LiZnCl3 [Cmc21, orthorhombic] was studied in PET-MAD-S 1.6+D3(BJ) (machine-learned potential), where its lowest zone-centre optic mode frequency (negative when imaginary) equals 38.37 cm⁻¹.
NbNi2Si2 [I4/mmm, tetragonal] was studied in LDA, where its DOS near EF (about ±0.2 eV) equals 0.556 states/eV per atom.